Calculated properties

S substituting for Te (6-fold site) in a sheet of Bi2Te3 (1 in 21) was studied in optB86b-vdW, where its electron affinity equals 4.71 eV.
Within DFT (PBEsol), the (10-10) surface of TaNbC2 [R-3m] (5.4 Å film) is found to have a nearest-neighbor distance averaged over all atoms of 2.042 angstrom, a film thickness t from the outermost nuclear positions of 4.296 angstrom and a shortest interatomic distance of 2.006 angstrom.